DFT results

Task: estimate the r2SCAN result for the interstitial-substitutional C-F pair, with F replacing Ir and displaced from the ideal lattice site, in iridium in Fm-3m, cubic (108-site supercell, 4.77 Å apart, sharing no host neighbours, C beside 6 Ir, F beside 3 Ir).
Answer: distance of the fluorine atom from its nominal lattice position 0.64 Å